## orthorhombic Y2MnCo2 in Immm
DFT-r2SCAN results
resistivity times mean free path along worst axis: 43.0 ×10⁻¹⁶ Ω m²